Q: What does DFT (r2SCAN) give for Sr2MgRhO5 in Cmc21?
A: The dNN(Mg–O) is 1.93 angstrom, the dNN(Rh–O) is 2.01 angstrom and the dNN(Sr–O) is 2.42 angstrom.

Task: estimate the DFT (r2SCAN) result for HfRh2Al5 in I4/mmm.
Answer: dNN(Rh–Al) 2.47 angstrom and dNN(Hf–Al) 2.87 angstrom

Task: estimate the DFT (r2SCAN) result for Y6AgZn5 in Cmmm.
Answer: dNN(Y–Zn) 3.07 angstrom and dNN(Y–Ag) 3.11 angstrom

Task: estimate the DFT (r2SCAN) result for Rb2BO2(OH) in Pnma.
Answer: dNN(H–O) 1.00 angstrom, dNN(B–O) 1.35 angstrom and dNN(Rb–O) 2.72 angstrom

Task: estimate the r²SCAN+rVV10 result for Sr3NiAs2 in Pnma.
Answer: dNN(Ni–As) 2.54 angstrom, dNN(Sr–Ni) 3.00 angstrom and dNN(Sr–As) 3.07 angstrom

Q: What does DFT (r2SCAN) give for SrZnAl in C2/m?
A: The dNN(Zn–Al) is 2.68 angstrom and the dNN(Sr–Zn) is 3.21 angstrom.

Task: estimate the r²SCAN+U result for NaNi2Mo2O10H3 in C2/m.
Answer: dNN(O–H) 0.98 angstrom, dNN(Mo–O) 1.73 angstrom, dNN(Ni–O) 2.06 angstrom and dNN(Na–O) 2.41 angstrom

Task: estimate the DFT (r2SCAN) result for BaMg4AgZn2 in R-3m.
Answer: dNN(Mg–Ag) 2.67 angstrom, dNN(Mg–Zn) 2.73 angstrom and dNN(Ba–Mg) 3.66 angstrom

Task: estimate the DFT (r2SCAN) result for CaRhCu4 in F-43m.
Answer: minimum Cu–Cu interatomic distance 2.45 angstrom, dNN(Ca–Cu) 2.89 angstrom and dNN(Rh–Cu) 2.89 angstrom

Task: estimate the r²SCAN+rVV10 result for La3Y2Bi3 in P63/mcm.
Answer: dNN(La–Bi) 3.26 angstrom and minimum Y–Y interatomic distance 3.31 angstrom

Task: estimate the r²SCAN+rVV10 result for TaPt2Se3 in P21/m.
Answer: dNN(Pt–Se) 2.46 angstrom and dNN(Ta–Se) 2.52 angstrom

Task: estimate the DFT (r2SCAN) result for Ni2RhPt6 in C2/m.
Answer: dNN(Ni–Pt) 2.59 angstrom and dNN(Rh–Pt) 2.68 angstrom